First-principles data

Formula & Symmetry & Case & Theory & Remark & Result \\
\hline
La$_{3}$PSeS & C2, monoclinic & - & HSE06 & - & theoretical bandgap 0.0 eV \\
CsIn$_{2}$ClBr$_{2}$ & I4/mmm, tetragonal & - & r2SCAN & doubtful: two programs disagree under PBEsol & mean high-frequency relative permittivity 4.112; zero-frequency electronic refractive index (directional average) 2.028 \\
GaAl2P3 & Imm2 & - & PET-MAD-S 1.6 (machine-learned potential) & - & Hill-averaged shear modulus G$_{H}$ 48.09 GPa; isotropic Young's modulus in the Voigt–Reuss–Hill (VRH) scheme 120.1 GPa; Voigt-Reuss-Hill Poisson ratio ν$_{VRH}$ 0.249; calculated Vickers hardness (empirical relation) 7.262 GPa; longitudinal sound velocity v$_{l}$ (polycrystalline) 7.002 km s⁻¹; aggregate shear-wave velocity V$_{S}$ 4.049 km s⁻¹ \\
RbAsTe$_{2}$ & R3m, rhombohedral & - & PET-MAD-S 1.6+D3(BJ) (machine-learned potential) & - & compression modulus 32 GPa \\
ZrTa3SiGe3Te4 & Cm & - & SOGGA11 & doubtful: it includes the strain energy of another functional's geometry & formation enthalpy -0.5 eV atom⁻¹ \\
RbLiZnS2 & I-4m2 & - & PBEsol & - & lowest ω$_{opt}$(Γ) (< 0 if imaginary) 69.25 cm⁻¹ \\
InSnSb & P3m1, trigonal & - & SevenNet-0 (machine-learned potential) & - & volume per atom 30 Å^3/atom \\
Pt$_{2}$Cl$_{5}$F$_{3}$ & Cm, monoclinic & - & PBEsol & - & volume per atom 19 Å^3/atom \\
La2ScInN4 & P4/mmm & on the lattice of Y2ScInN4 & PBEsol & - & density of states within about 0.2 eV of the Fermi energy 0.272 states/eV per atom \\
MoNi$_{3}$Al$_{2}$ & P4/mmm, tetragonal & - & PBEsol+SOC & - & density of states within about 0.4 eV of the Fermi energy 0.667 states/eV per atom \\
Sc$_{2}$TiN$_{3}$ & P$\bar{3}$m1, trigonal & - & PBEsol & - & formation enthalpy -2.0 eV atom⁻¹ \\
Lu$_{2}$HfO$_{5}$ & C2/c, monoclinic & - & r2SCAN+rVV10 & doubtful & orientationally averaged effective hole mass (harmonic average) 2.190 m₀ \\
3R-MoS$_{2}$ & - & - & RS-DDH & - & theoretical E$_{g}$ (direct) 2.223 eV \\
ordered Sr$_{3}$As$_{0.5}$P$_{1.5}$ & Cm, monoclinic & - & HSE06 & doubtful: it relaxed to a cell whose proportions differ from the given one's by over 8% & compression modulus 32 GPa \\
LaZnGa3 & I-4m2 & - & PBEsol & - & elastic modulus C$_{33}$ 130.3 GPa; elastic modulus C$_{44}$ 18.05 GPa; ħω_p (directional average) 3.680 eV; intraband plasma energy for polarisation parallel to the basal plane 3.985 eV; orientationally averaged ρλ figure of merit 24.36 10⁻¹⁶ Ω m²; in-plane ρ$_{0}$ × λ (⊥ c) 21.70 10⁻¹⁶ Ω m² \\
ordered AlP$_{0.5}$As$_{0.25}$Sb$_{0.25}$ & P3m1, trigonal & - & GFN1-xTB (tight binding) & - & elastic modulus C$_{44}$ 16.60 GPa; Voigt-Reuss-Hill Poisson ratio ν$_{VRH}$ 0.354; calculated Vickers hardness (empirical relation) 3.407 GPa; longitudinal sound velocity v$_{l}$ (polycrystalline) 5.393 km s⁻¹; aggregate shear-wave velocity V$_{S}$ 2.565 km s⁻¹; θ$_{D}$ from the mean sound velocity 305.7 K \\
AgNiCu$_{2}$ & Pmm2, orthorhombic & - & r2SCAN+rVV10 & - & density of states within about 0.2 eV of the Fermi energy 0.429 states/eV per atom; mean Fermi speed 5.433 10⁵ m/s \\
CaAgZnAl$_{2}$ & Imm2, orthorhombic & - & PET-MAD-S 1.6 (machine-learned potential) & - & formation enthalpy -0.3 eV atom⁻¹ \\
CuHgInTe$_{3}$ & Cm, monoclinic & - & PBEsol & - & formation enthalpy -0.2 eV atom⁻¹ \\
Co$_{3}$Pt$_{6}$Cu$_{2}$Ni & C2/m, monoclinic & - & PBEsol & - & formation enthalpy -0.1 eV atom⁻¹ \\
BeCd2O3 & Imm2 & -2.4% biaxial strain in the (001) plane & MACE-MPA-0+D3(BJ) (machine-learned potential) & - & elastic strain energy 5.507 meV per atom; average in-plane stress (σ$_{xx}$ + σ$_{yy}$)/2 (tensile > 0) -3.034 GPa \\
ordered ZnS$_{0.5}$Se$_{0.25}$Te$_{0.25}$ & C2/m, monoclinic & - & HSE06 & - & theoretical bandgap 0.0 eV \\
La$_{3}$As$_{2}$Bi & P$\bar{3}$m1, trigonal & on the lattice of Y3As2Bi & r2SCAN & - & lowest ω$_{opt}$(Γ) (< 0 if imaginary) 91.08 cm⁻¹ \\
ordered Ge$_{0.125}$Si$_{0.875}$ & P$\bar{4}$m2, tetragonal & -4.5% uniaxial strain along [001] & HSE06 & - & theoretical bandgap 0.4 eV \\
Ba2Cd2Au4ZnCu & C222 & - & HISS & doubtful & density of states within about 0.2 eV of the Fermi energy 0.323 states/eV per atom \\
Be6Te5O & P31m & - & PBEsol & - & compression modulus 72 GPa \\
Hf2SnSTe5 & Cm & - & PBEsol & doubtful: it includes the strain energy of another functional's geometry & formation enthalpy -0.6 eV atom⁻¹ \\
HfCuIn & P6$_{3}$mc, hexagonal & - & r2SCAN+SOC & - & formation enthalpy -0.2 eV atom⁻¹ \\
SrCaO4 & C2 & +3% biaxial strain in the (001) plane & PBEsol & - & theoretical E$_{g}$ (direct) 3.356 eV \\
In2Al2P3As & P-4m2 & +1.5% uniaxial strain along [110] & PET-MAD-S 1.6 (machine-learned potential) & - & volume per atom 24 Å^3/atom \\
ordered NbAs$_{0.5}$P$_{0.5}$ & Pmc2$_{1}$, orthorhombic & - & r2SCAN+SOC & - & formation enthalpy -0.8 eV atom⁻¹ \\
Li2Ca2PAs & P-6m2 & - & r2SCAN+D3(BJ) & - & electron effective mass m* 0.49 m₀ \\